Simulation summary

Fe4AlGe in C2/m by r2SCAN → net spin moment 1.67 μ_B/atom
Ti3HgN2 in #194 by r2SCAN → net spin moment 0.00 μ_B/atom
Ruddlesden-Popper Sr3Fe2O6 in I4/mmm by r2SCAN+U → net spin moment 0.00 μ_B/atom
WCaBa2O6 in #87 by r2SCAN → net spin moment 0.00 μ_B/atom
NiLaIO6 in #149 by r2SCAN → net spin moment 0.00 μ_B/atom
Sm in Fm-3m by r2SCAN (remark: 4f moments left out) → net spin moment 0.00 μ_B/atom
TaZr2C2 in #15 by r2SCAN → net spin moment 0.00 μ_B/atom
Ga3Ca5 in #140 by r2SCAN (remark: the magnetic order is undecided) → net spin moment 0.02 μ_B/atom
ZrSb12O20 in #197 by r2SCAN → net spin moment 0.00 μ_B/atom
Ti4Fe6O15 in #2 by r2SCAN+U → net spin moment 0.00 μ_B/atom
Li3BP2O8 in #2 by r2SCAN → net spin moment 0.00 μ_B/atom
AlPtHf in #189 by r2SCAN → net spin moment 0.00 μ_B/atom
Y4SrBaO8 in #26 by r2SCAN → net spin moment 0.00 μ_B/atom
Cu2FeO2(BO3) in P21/c by r2SCAN+U → net spin moment 0.00 μ_B/atom
ZrAsS in Immm by HSE06+D3 → net spin moment 0.00 μ_B/atom
ZnSr4 in #63 by r2SCAN → net spin moment 0.00 μ_B/atom
Pb2GeTeSe2 in P3m1 by r2SCAN+rVV10 → net spin moment 0.00 μ_B/atom
Al2Mg2Se4S in #164 by r2SCAN → net spin moment 0.00 μ_B/atom
V2Si2O7 in #2 by r2SCAN+U → net spin moment 0.00 μ_B/atom
3R-NbSe2 by rev-vdW-DF2 → net spin moment 0.00 μ_B/atom
Ga2MnF6 in #15 by r2SCAN+U → net spin moment 0.00 μ_B/atom
Pt2LaCa2 in #148 by r2SCAN → net spin moment 0.00 μ_B/atom
MoYF6 in #148 by r2SCAN → net spin moment 0.00 μ_B/atom
NbTi2Si in #63 by r2SCAN → net spin moment 0.00 μ_B/atom
CoPd4 in I4/mmm by r2SCAN → net spin moment 0.63 μ_B/atom
RuSi2 in #64 by r2SCAN → net spin moment 0.00 μ_B/atom
Pd2CaAs in #62 by r2SCAN → net spin moment 0.00 μ_B/atom
Bi2SrO6 in #162 by r2SCAN+rVV10 → net spin moment 0.00 μ_B/atom
Ti3InC2 in P63/mmc by r2SCAN → net spin moment 0.00 μ_B/atom
Ni2HfGa in Fm-3m by r2SCAN → net spin moment 0.00 μ_B/atom
Ni2ZnO4 in #88 by r2SCAN+U → net spin moment 0.29 μ_B/atom
orthorhombic perovskite MoSrO3 in #74 by r2SCAN → net spin moment 0.00 μ_B/atom